DFT results

Compound  Symmetry  System  Method  E_surf [J m⁻²]
PdAgZn2  Fm-3m, #225  (110) face, 10.8-Å-thick slab  PBEsol  1.21